Calculated properties

At the r²SCAN+rVV10 level, a free-standing (201) slab of antipolar orthorhombic (Pbca) ZrO2 with 12 cation layers (clean slab, indexed to a 10.1 × 5.3 × 5.1 Å bulk cell) (remark: not checked against measurements) shows a surface energy (mean of both faces) of 1.76 J m⁻², an energy difference E − Em (m: bulk monoclinic P21/c phase) of 366.5 meV per cation, a total energy of the corresponding bulk phase relative to the bulk m-phase (P21/c) of 21.0 meV per cation and a size of the vacuum-level shift from one face to the other of 0.00 eV.
According to DD-PBE0 on HSE06 geometries, W on Hf's site next to interstitial O in HfZrO4 [Pc] (polar orthorhombic phase, Hf and Zr in alternate (001) planes, charge +1, spin 1/2, about C1 symmetry, nucleus: W with 7 O at 1.91 to 2.10 Å, part of the defect, 1.95 Å from the atom with the most spin) (remark: transition-metal guests' couplings missed their lab check; this charge is never the stable one; the isotropic part lacks core polarization) has an axial hyperfine parameter b for ¹⁸³W (with A∥ = a + 2b) of 1.04 MHz.
At the r²SCAN+rVV10 level, the reaction Si-O + H2 → Si-H + H-O of one molecule with one Si-O bond in SiO2 (amorphous, densified) (transition state for one 1.65 Å Si–O bond chosen for a low TS energy, attacked Si bonded to 4 O, leaving O bonded to 2 Si with a bond angle of 123°) (remark: the glass is a bond-switching model) shows a Bader charge on the attacked Si atom of 3.22 e, a leaving O Bader charge of -1.54 e, a Bader charge of the molecule's attacking hydrogen of -0.52 e and a Bader charge q(H) of the transferred atom of 0.48 e.
At the r²SCAN on HSE06 geometries level, a defect pair of Be substituting for Al and Ge substituting for Al (Be_Al–Ge_Al) in aluminium nitride (AlN) (charge +1, spin 1/2, about C1 symmetry, nucleus: Al with 4 N at 1.86 to 1.90 Å, 1.89 Å from the atom with the most spin) shows a ²⁷Al CQ of 4.53 MHz and a local spin population from Voronoi analysis of -0.004 electrons.